Task: estimate the one-shot HSE06 on r2SCAN+rVV10 orbitals and geometries result for a vacuum-separated HfO₂ (211) slab containing 5 cation planes and constructed from the antipolar orthorhombic structure (space group Pbca) (indices based on a 10.0 × 5.2 × 5.0 Å unit cell, F substituted for 4 O per 89 Å² on each face, 2 F per O removed) (remark: not checked against measurements; the k-mesh can miss a band edge).
Answer: ionisation energy I (mean of top and bottom faces) 9.06 eV, electron affinity referenced to the mean vacuum level of the two surfaces 2.94 eV and calculated band gap Eg (counting any surface states) 6.13 eV

Task: estimate the RPBE//r2SCAN+rVV10 result for the reaction O-MoCl4* + H2O + H2O → O-MoCl3(OH)* + HCl + H2O (co-reactant's ligand exchange; following O-H* + MoCl5 → O-MoCl4* + HCl; the grafted Mo is bonded to one O of the surface) on α-cristobalite SiO₂(101) with 4.9 single Si-OH groups per nm² (1.63 nm² simulation cell) (remark: r2SCAN+rVV10 missed its lab check on barriers; the saddle may be that of another motion).
Answer: activation energy (largest minimum-to-saddle rise) 0.84 eV